DFT results

Calculations on the reaction Me-amd* → CH3NC(CH3)NCH2* + H* on Ru(10-15) precovered with 17.7 Si per nm² (1.35 nm² cell, Me-amd: N,N'-dimethylacetamidinate) with rev-vdW-DF2 (remark: this method missed its lab check on clean surfaces' barriers; the surface itself rearranges; the layer rearranges into a lower form than its reference; the layer is metastable; a lower path, on which other bonds change too, may exist) yield an Ea from the adsorbed reactant of 1.78 eV.

With rev-vdW-DF2, we obtain for the reaction Rh(cod)(Cp)* → Rh(Cp)* + cod* on Rh(211) precovered with 1.1 (Cp) per nm² (1.78 nm² cell, cod: 1,5-cyclooctadiene) (remark: this method missed its lab check on clean surfaces' barriers; an adsorbate's ring lies on the surface, and has nearly left its metal; DFT didn't follow the whole path) an Ea from the adsorbed reactant of 0.63 eV.